Calculated properties

FePtPdNi [Pmmm] (at 16 GPa) was studied in r2SCAN, where its net magnetic moment equals 1.24 μB per atom.
Within PBE+D3(BJ), CdI2-type MgBr2 ((0001) in-plane biaxial strain of +0.5%) is found to have a strain normal to the (0001) plane of -0.284 %.
Within vdW-DF-C09, BiSbTe4 [C2/m] is found to have a formation energy of -0.07 eV per atom.
As measured, SrHfO3 (Pm-3m) has a band gap of 6.1 eV (cubic perovskite). cubic SrHfO3 was studied in B3LYP, where its calculated band gap equals 5.73 eV.